formula	space group	method	remark	magnetization M [Bohr magnetons per atom]	measured
Sc4GaAl	P-6m2	PBE	-	0.09	-
Ba2PrTaO6	C2/m	HSE06	4f moments left out	0.00	-
ScV2B2O	Cmmm	PBE	-	0.00	-
MnSbF8	P-1	r²SCAN	the magnetic order is undecided	0.40	-
Ba4CaPtCd2	Fmmm	r²SCAN	-	0.00	-
Sr2CrRuO6	R-3	r²SCAN	-	0.00	-
zircon-type TbVO4	-	PBE	4f moments left out	0.00	-
BaHfS3	P6_3/mmc	r²SCAN+rVV10	-	0.00	-
TiBr3	Cmcm	r²SCAN+U+rVV10	the magnetic order is undecided	0.25	-
Mn2O(PO4)	C2/c	r²SCAN+rVV10	-	0.00	-
Fe2O3	Cm	r²SCAN+U	the magnetic order is undecided	0.50	Fe2O3 (maghemite (γ)): saturation moment per atom 0.486 μB (0 K)
RbCrH3	P6_3/mmc	r²SCAN	-	0.00	-
Ca2Ge	Pnma	HSE06	-	0.00	-
Ca2Fe3O8	C2/m	r²SCAN	-	0.00	-
Gd2SnGe2	P4/mbm	r²SCAN	-	0.00	-
Ca2CuO3	Immm	PBEsol	-	0.00	-
LuHf2TaO8	Cmc2_1	r²SCAN	-	0.00	-
WTcCl7	C2/m	r²SCAN+U+rVV10	-	0.00	-
Sr2Cu2CoO2Se2	I4/mmm	r²SCAN	-	0.00	-
Ra2GdBiO6	P63mc	r²SCAN	the magnetic order is undecided	0.70	-
Li2Ba	Fd-3m	r²SCAN	-	0.00	-
CsLiHg2S3	R3m	r²SCAN+rVV10	-	0.00	-
Sr2CaSnSe4	Cmmm	r²SCAN+rVV10	-	0.00	-
ZrPtGe	Pnma	PBE	-	0.00	-